Computed values

Q: What does CCSD(T)//ωB97X-D3(BJ) give for dissociative electron ionisation of an isolated AlOF2 molecule into AlF2⁺, atomic oxygen and 2 outgoing electrons (remark: not checked against measurements)?
A: The thermochemical threshold at 0 K is 13.18 eV.